Calculated properties

At the r2SCAN+rVV10 level, triclinic Al2Si4O10(O2) in #2 shows an average Al Bader charge of 2.61 e, an average Si Bader charge of 3.35 e and an average O Bader charge of -1.55 e.

At the r2SCAN+rVV10 level, monoclinic AgCdBr4 in #10 shows a CBM effective mass of 4.90 m_e.